{"formula": "monoclinic ZrO2", "case": "substitutional N impurity at the O site adjacent to a substitutional Cl impurity at the O site, charge -1, spin 1/2, on the O site with 4 Zr at a mean 2.21 Å and the O site with 3 Zr at a mean 2.09 Å, about C1 symmetry, nucleus: Zr with 7 O at 2.06 to 2.28 Å, 3.11 Å from the atom with the most spin", "xc": "HSE06", "remark": "not checked against measurements", "quadrupole coupling eQVzz/h of ⁹¹Zr [MHz]": -7.61, "field-gradient asymmetry η": 0.84}